First-principles data

## a-Al2O3 with F coverage of 7.2 nm⁻², Al atom (bonded to 2 C, and to F of the surface) of intact adsorbed AlEt3, surface coverage 0.90 nm⁻²
HSE06 ΔSCF on r2SCAN+rVV10 geometries results
remark: its lab check passed, but had no case like this; one small patch, and a learned potential made the glass; the surface is metastable, as it has a lower form; partly dissociated, with a bond stretched by over 18%; its calibration, in a metal, may not carry over; a bond of the surface opens
binding energy Eb of the aluminum 2p3/2 level with respect to the vacuum level of the surface without adsorbates (calibrated to one measured line): 80.41 eV